Calculations on Se on O's site in rhombohedral BaTiO3 (space group R3m) with HSE06 (remark: the host's gap is unsure) yield a transition level (2+/4+) above E_v of 1.38 eV, a transition level (2+/4+) below E_c of 2.78 eV, a transition level (0/2+) above E_v of 1.73 eV and a transition level (0/2+) below E_c of 2.43 eV. Calculations on B_i in orthorhombic ordered Mg0.5Zn0.5O (space group #26) (alloy with an ordered atomic arrangement) with r2SCAN with HSE06 band edges + a hydrogenic model with r2SCAN's band mass (remark: a lower state may be missing; the host's gap may be too narrow) yield a donor level (0/+) above E_v of 3.78 eV and a donor level (0/+) below E_c of 0.08 eV.